compound	case	functional	remark	I 3d5/2 core-level binding energy relative to E_F (calibrated against one experimental peak) [eV]
pristine TiN (100) facet	I atom (bonded to Ti of the surface) of the adsorbed product of the step SiH2I2 → SiH2I* + I*, adsorbate coverage of 0.86 per nm²	r²SCAN ΔSCF on r²SCAN+rVV10 geometries	its lab check passed, but had no case like this; the program warned about the relaxation's electronic state; the product may have lower forms	619.01